formula; case; functional; remark; harmonic vibrational wavenumber ν̃ [cm-1]; Morse-estimated fundamental ν01 [cm-1]; harmonic frequency ω of the deuterated analog (D for H) [cm-1]
(101) surface of α-cristobalite SiO₂ with 4.9 Q³ silanols/nm²; band of the O-H stretch of OH bonded to Hf and Si (one mode per cell) at the reacting site before the step O-Hf(OMe)3* + H2S → O-Hf(OMe)2(SH)* + MeOH (earlier: Hf(OMe)4 monomer binds at O-H and loses OMe as MeOH), cell covering 1.6 square nanometres; r2SCAN+rVV10; such values missed their lab check in r2SCAN+rVV10; 3684; 3491; 2681